DFT results

isolated neutral Ne–Pb atom pair, state: lowest found, energy reference: free atoms; scalar-relativistic r²SCAN (remark: not checked against measurements); pair interaction energy at an interatomic distance of 0.6 Å 711.1 eV; pair interaction energy at an interatomic distance of 0.7 Å 420.3 eV; pair interaction energy at an interatomic distance of 0.8 Å 261.1 eV